When a lone W atom adsorbed on Au(111) with both in-plane lattice constants expanded by 3% is calculated with r2SCAN+rVV10, the energy in the hcp hollow less that in the fcc hollow is -0.045 eV.